First-principles data

1. ferroelectric orthorhombic HfO2, pair made of a substitutional yttrium impurity at the hafnium site and hydrogen at an interstitial site, ground-state structure at each charge state q: HSE06 (remark: not checked against measurements) (0/-2) charge transition level above the VBM at -1.5% hydrostatic volume change 4.103 eV, (0/-2) charge transition level above the VBM at +1.5% hydrostatic volume change 4.066 eV, Fermi level above EV at which the stable charge state changes between 0 and -2, with -2% biaxial strain in the (001) plane 4.006 eV, Fermi level above EV at which the stable charge state changes between 0 and -2, with +2% biaxial strain in the (001) plane 4.119 eV, CTL (0/-2) referenced to the valence band edge at -1% strain, uniaxial loading along [100] 4.053 eV, CTL (0/-2) referenced to the valence band edge at +1% strain, uniaxial loading along [100] 4.108 eV
2. rhombohedral LaAlO3 (R-3c), Ca on La's site next to Ca on La's site, in its lowest form at each charge: HSE06 (remark: rough, as the host's stress is far from linear; the supercell may bias an open shell's anisotropy; not checked against measurements) (0/-1) charge transition level above the VBM at -1.5% hydrostatic volume change 0.669 eV, (0/-1) charge transition level above the VBM at +1.5% hydrostatic volume change 0.803 eV, Fermi level above EV at which the stable charge state changes between 0 and -1, with +2% biaxial strain in the (001) plane 0.689 eV, thermodynamic transition level (0/-1) relative to the valence band maximum, uniaxial stress along [100] giving -1% strain, energetically preferred orientation 0.690 eV, thermodynamic transition level (0/-1) relative to the valence band maximum, uniaxial stress along [100] giving +1% strain, energetically preferred orientation 0.714 eV
3. MgO (Fm-3m, cubic), pair made of a substitutional lithium impurity at the magnesium site and a substitutional lithium impurity at the magnesium site, ground-state structure at each charge state q: HSE06 (remark: the pair may not be bound; the supercell may bias an open shell's anisotropy; not checked against measurements) (-1/-2) charge transition level above the VBM at -1.5% hydrostatic volume change 1.042 eV, (-1/-2) charge transition level above the VBM at +1.5% hydrostatic volume change 0.995 eV, ε(-1/-2) − E_VBM at -2% (001) biaxial strain, lowest-energy orientation 0.994 eV, ε(-1/-2) − E_VBM at +2% (001) biaxial strain, lowest-energy orientation 0.939 eV, thermodynamic transition level (-1/-2) relative to the valence band maximum, uniaxial stress along [110] giving -1% strain, energetically preferred orientation 1.026 eV, thermodynamic transition level (-1/-2) relative to the valence band maximum, uniaxial stress along [110] giving +1% strain, energetically preferred orientation 0.990 eV
4. cubic GaAs, pair made of a substitutional sulfur impurity at the arsenic site and a substitutional tin impurity at the gallium site, ground-state structure at each charge state q: HSE06 (remark: the pair may not be bound) (+2/0) charge transition level above the VBM at -1.5% hydrostatic volume change 0.858 eV, (+2/0) charge transition level above the VBM at +1.5% hydrostatic volume change 0.862 eV, ε(+2/0) − E_VBM at -2% (001) biaxial strain, lowest-energy orientation 0.764 eV, ε(+2/0) − E_VBM at +2% (001) biaxial strain, lowest-energy orientation 0.715 eV, thermodynamic transition level (+2/0) relative to the valence band maximum, uniaxial stress along [110] giving -1% strain, energetically preferred orientation 0.781 eV, thermodynamic transition level (+2/0) relative to the valence band maximum, uniaxial stress along [110] giving +1% strain, energetically preferred orientation 0.806 eV
5. wurtzite GaN, pair made of a substitutional calcium impurity at the gallium site and a substitutional iron impurity at the gallium site, ground-state structure at each charge state q: HSE06 (remark: not checked against measurements) (0/-1) charge transition level above the VBM at -1.5% hydrostatic volume change 0.808 eV, (0/-1) charge transition level above the VBM at +1.5% hydrostatic volume change 0.750 eV, Fermi level above EV at which the stable charge state changes between 0 and -1, with -2% biaxial strain in the (001) plane 0.787 eV, Fermi level above EV at which the stable charge state changes between 0 and -1, with +2% biaxial strain in the (001) plane 0.674 eV, thermodynamic transition level (0/-1) relative to the valence band maximum, uniaxial stress along [100] giving -1% strain, energetically preferred orientation 0.739 eV, thermodynamic transition level (0/-1) relative to the valence band maximum, uniaxial stress along [100] giving +1% strain, energetically preferred orientation 0.747 eV
6. HfSiO4 (I41/amd, tetragonal), pair made of a substitutional aluminum impurity at the silicon site and a substitutional boron impurity at the silicon site, ground-state structure at each charge state q: HSE06 (remark: the supercell may bias an open shell's anisotropy; not checked against measurements) (0/-1) charge transition level above the VBM at -1.5% hydrostatic volume change 1.250 eV, (0/-1) charge transition level above the VBM at +1.5% hydrostatic volume change 1.432 eV, Fermi level above EV at which the stable charge state changes between 0 and -1, with -2% biaxial strain in the (001) plane 1.314 eV, Fermi level above EV at which the stable charge state changes between 0 and -1, with +2% biaxial strain in the (001) plane 1.403 eV, thermodynamic transition level (0/-1) relative to the valence band maximum, uniaxial stress along [100] giving -1% strain, energetically preferred orientation 1.358 eV, thermodynamic transition level (0/-1) relative to the valence band maximum, uniaxial stress along [100] giving +1% strain, energetically preferred orientation 1.391 eV
7. 4H-SiC (P63mc), Be on Si's site next to F on C's site, in its lowest form at each charge: HSE06 (remark: not checked against measurements) (+1/-1) charge transition level above the VBM at -1.5% hydrostatic volume change 1.988 eV, (+1/-1) charge transition level above the VBM at +1.5% hydrostatic volume change 1.977 eV, Fermi level above EV at which the stable charge state changes between +1 and -1, with -2% biaxial strain in the (001) plane 1.821 eV, Fermi level above EV at which the stable charge state changes between +1 and -1, with +2% biaxial strain in the (001) plane 1.935 eV, thermodynamic transition level (+1/-1) relative to the valence band maximum, uniaxial stress along [100] giving -1% strain, energetically preferred orientation 1.852 eV, thermodynamic transition level (+1/-1) relative to the valence band maximum, uniaxial stress along [100] giving +1% strain, energetically preferred orientation 1.934 eV
8. theta-Al2O3, pair made of a substitutional gallium impurity at the aluminum site and a substitutional hafnium impurity at the aluminum site, ground-state structure at each charge state q: HSE06 (remark: its two charges lie on unlike sites or axes; not checked against measurements) (+1/-1) charge transition level above the VBM at -1.5% hydrostatic volume change 5.378 eV, (+1/-1) charge transition level above the VBM at +1.5% hydrostatic volume change 5.372 eV, Fermi level above EV at which the stable charge state changes between +1 and -1, with -2% biaxial strain in the (001) plane 5.325 eV, CTL (+1/-1) referenced to the valence band edge at -1% strain, uniaxial loading along [100] 5.358 eV, CTL (+1/-1) referenced to the valence band edge at +1% strain, uniaxial loading along [100] 5.395 eV
9. zincblende GaP (F-43m, cubic), pair made of a substitutional silicon impurity at the gallium site and a substitutional silicon impurity at the gallium site, ground-state structure at each charge state q: HSE06 (remark: not checked against measurements) (+1/0) charge transition level above the VBM at -1.5% hydrostatic volume change 2.016 eV, (+1/0) charge transition level above the VBM at +1.5% hydrostatic volume change 2.009 eV, ε(+1/0) − E_VBM at -2% (001) biaxial strain, lowest-energy orientation 1.939 eV, thermodynamic transition level (+1/0) relative to the valence band maximum, uniaxial stress along [110] giving -1% strain, energetically preferred orientation 1.955 eV, thermodynamic transition level (+1/0) relative to the valence band maximum, uniaxial stress along [110] giving +1% strain, energetically preferred orientation 2.044 eV
10. zincblende ZnSe, substitutional germanium impurity at the zinc site, ground-state structure at each charge state q: HSE06 (remark: not checked against measurements) (+2/+1) charge transition level above the VBM at -1.5% hydrostatic volume change 1.113 eV, (+2/+1) charge transition level above the VBM at +1.5% hydrostatic volume change 1.116 eV, Fermi level above EV at which the stable charge state changes between +2 and +1, with -2% biaxial strain in the (001) plane 1.052 eV, Fermi level above EV at which the stable charge state changes between +2 and +1, with +2% biaxial strain in the (001) plane 1.018 eV, CTL (+2/+1) referenced to the valence band edge at -1% strain, uniaxial loading along [110] 1.067 eV, CTL (+2/+1) referenced to the valence band edge at +1% strain, uniaxial loading along [110] 1.087 eV
11. zincblende GaSb (F-43m, cubic), pair made of antisite gallium on the antimony sublattice and an antimony monovacancy, ground-state structure at each charge state q: HSE06 (remark: not checked against measurements) (0/-1) charge transition level above the VBM at -1.5% hydrostatic volume change 0.002 eV, (0/-1) charge transition level above the VBM at +1.5% hydrostatic volume change 0.005 eV
12. cubic BAs, substitutional bismuth impurity at the boron site, ground-state structure at each charge state q: HSE06 (remark: not checked against measurements) (+1/0) charge transition level above the VBM at -1.5% hydrostatic volume change 1.044 eV, (+1/0) charge transition level above the VBM at +1.5% hydrostatic volume change 1.061 eV, ε(+1/0) − E_VBM at -2% (001) biaxial strain, lowest-energy orientation 0.913 eV, ε(+1/0) − E_VBM at +2% (001) biaxial strain, lowest-energy orientation 0.860 eV, thermodynamic transition level (+1/0) relative to the valence band maximum, uniaxial stress along [110] giving -1% strain, energetically preferred orientation 0.954 eV, thermodynamic transition level (+1/0) relative to the valence band maximum, uniaxial stress along [110] giving +1% strain, energetically preferred orientation 0.982 eV
13. ZnTe (F-43m), Al on Zn's site next to interstitial H, in its lowest form at each charge: HSE06 (remark: the pair may not be bound; not checked against measurements) (+2/0) charge transition level above the VBM at -1.5% hydrostatic volume change 0.436 eV, (+2/0) charge transition level above the VBM at +1.5% hydrostatic volume change 0.543 eV, ε(+2/0) − E_VBM at +2% (001) biaxial strain, lowest-energy orientation 0.473 eV, thermodynamic transition level (+2/0) relative to the valence band maximum, uniaxial stress along [110] giving -1% strain, energetically preferred orientation 0.426 eV, thermodynamic transition level (+2/0) relative to the valence band maximum, uniaxial stress along [110] giving +1% strain, energetically preferred orientation 0.488 eV
14. HfZrO4 (Pc, monoclinic), pair made of a substitutional magnesium impurity at the hafnium site and a substitutional scandium impurity at the hafnium site, alloy with ordered site occupancies, energetically preferred defect structure taken separately for each charge: HSE06 (remark: the pair may not be bound; its two charges lie on unlike sites or axes; not checked against measurements) (-1/-3) charge transition level above the VBM at -1.5% hydrostatic volume change 1.689 eV, (-1/-3) charge transition level above the VBM at +1.5% hydrostatic volume change 1.663 eV, Fermi level above EV at which the stable charge state changes between -1 and -3, with -2% biaxial strain in the (001) plane 1.739 eV, Fermi level above EV at which the stable charge state changes between -1 and -3, with +2% biaxial strain in the (001) plane 1.615 eV, CTL (-1/-3) referenced to the valence band edge at -1% strain, uniaxial loading along [100] 1.687 eV, CTL (-1/-3) referenced to the valence band edge at +1% strain, uniaxial loading along [100] 1.660 eV
15. cubic In2O3, pair made of a substitutional gallium impurity at the indium site and a substitutional molybdenum impurity at the indium site, ground-state structure at each charge state q: HSE06 (remark: the supercell may bias an open shell's anisotropy; its two charges lie on unlike sites or axes; not checked against measurements) (+2/+1) charge transition level above the VBM at -1.5% hydrostatic volume change 2.420 eV, (+2/+1) charge transition level above the VBM at +1.5% hydrostatic volume change 2.478 eV, ε(+2/+1) − E_VBM at -2% (001) biaxial strain, lowest-energy orientation 2.408 eV, thermodynamic transition level (+2/+1) relative to the valence band maximum, uniaxial stress along [110] giving -1% strain, energetically preferred orientation 2.441 eV, thermodynamic transition level (+2/+1) relative to the valence band maximum, uniaxial stress along [110] giving +1% strain, energetically preferred orientation 2.460 eV
16. diamond cubic Si, pair made of a substitutional gold impurity and sodium at an interstitial site, ground-state structure at each charge state q: HSE06 (remark: the spin is unsure) (0/-1) charge transition level above the VBM at -1.5% hydrostatic volume change 0.806 eV, (0/-1) charge transition level above the VBM at +1.5% hydrostatic volume change 0.782 eV, ε(0/-1) − E_VBM at -2% (001) biaxial strain, lowest-energy orientation 0.835 eV, thermodynamic transition level (0/-1) relative to the valence band maximum, uniaxial stress along [110] giving -1% strain, energetically preferred orientation 0.719 eV, thermodynamic transition level (0/-1) relative to the valence band maximum, uniaxial stress along [110] giving +1% strain, energetically preferred orientation 0.797 eV
17. rutile SnO2, pair made of a substitutional indium impurity at the tin site and a substitutional nitrogen impurity at the oxygen site, ground-state structure at each charge state q: HSE06 (remark: the pair may not be bound; the supercell may bias an open shell's anisotropy; its two charges lie on unlike sites or axes; not checked against measurements) (+3/-1) charge transition level above the VBM at -1.5% hydrostatic volume change 1.463 eV, (+3/-1) charge transition level above the VBM at +1.5% hydrostatic volume change 1.496 eV, Fermi level above EV at which the stable charge state changes between +3 and -1, with -2% biaxial strain in the (001) plane 1.472 eV, Fermi level above EV at which the stable charge state changes between +3 and -1, with +2% biaxial strain in the (001) plane 1.519 eV, thermodynamic transition level (+3/-1) relative to the valence band maximum, uniaxial stress along [100] giving -1% strain, energetically preferred orientation 1.483 eV, thermodynamic transition level (+3/-1) relative to the valence band maximum, uniaxial stress along [100] giving +1% strain, energetically preferred orientation 1.488 eV
18. wurtzite AlN (P63mc, hexagonal), pair made of a substitutional yttrium impurity at the aluminum site and a substitutional zinc impurity at the aluminum site, ground-state structure at each charge state q: HSE06 (remark: its two charges lie on unlike sites or axes; not checked against measurements) (+1/0) charge transition level above the VBM at -1.5% hydrostatic volume change 0.180 eV, (+1/0) charge transition level above the VBM at +1.5% hydrostatic volume change 0.206 eV, Fermi level above EV at which the stable charge state changes between +1 and 0, with -2% biaxial strain in the (001) plane 0.388 eV, thermodynamic transition level (+1/0) relative to the valence band maximum, uniaxial stress along [100] giving -1% strain, energetically preferred orientation 0.265 eV, thermodynamic transition level (+1/0) relative to the valence band maximum, uniaxial stress along [100] giving +1% strain, energetically preferred orientation 0.177 eV
19. C (Fd-3m, cubic), pair made of a substitutional aluminum impurity and a substitutional germanium impurity, ground-state structure at each charge state q: HSE06 (remark: the pair may not be bound) (0/-1) charge transition level above the VBM at -1.5% hydrostatic volume change 3.199 eV, (0/-1) charge transition level above the VBM at +1.5% hydrostatic volume change 3.059 eV, ε(0/-1) − E_VBM at -2% (001) biaxial strain, lowest-energy orientation 3.165 eV, ε(0/-1) − E_VBM at +2% (001) biaxial strain, lowest-energy orientation 2.732 eV, thermodynamic transition level (0/-1) relative to the valence band maximum, uniaxial stress along [110] giving -1% strain, energetically preferred orientation 3.196 eV, thermodynamic transition level (0/-1) relative to the valence band maximum, uniaxial stress along [110] giving +1% strain, energetically preferred orientation 3.098 eV
20. β-Ga2O3 (C2/m), N on O's site next to interstitial Ga, in its lowest form at each charge: HSE06 (remark: its two charges lie on unlike sites or axes; not checked against measurements) (+2/0) charge transition level above the VBM at -1.5% hydrostatic volume change 4.189 eV, Fermi level above EV at which the stable charge state changes between +2 and 0, with -2% biaxial strain in the (001) plane 4.195 eV, CTL (+2/0) referenced to the valence band edge at -1% strain, uniaxial loading along [100] 4.128 eV
21. cubic CaF2, pair made of a substitutional sodium impurity at the calcium site and a fluorine monovacancy, ground-state structure at each charge state q: HSE06 (remark: the supercell may bias an open shell's anisotropy; not checked against measurements) (0/-1) charge transition level above the VBM at -1.5% hydrostatic volume change 8.326 eV, (0/-1) charge transition level above the VBM at +1.5% hydrostatic volume change 8.235 eV, ε(0/-1) − E_VBM at -2% (001) biaxial strain, lowest-energy orientation 8.314 eV, ε(0/-1) − E_VBM at +2% (001) biaxial strain, lowest-energy orientation 8.086 eV, thermodynamic transition level (0/-1) relative to the valence band maximum, uniaxial stress along [110] giving -1% strain, energetically preferred orientation 8.288 eV, thermodynamic transition level (0/-1) relative to the valence band maximum, uniaxial stress along [110] giving +1% strain, energetically preferred orientation 8.256 eV